Simulation summary

the reaction CHCO* → CHC* + O* on Rh(100); optB88-vdW//rev-vdW-DF2 (remark: not checked against measurements); reaction energy E_rxn, non-interacting separate adsorbates -0.08 eV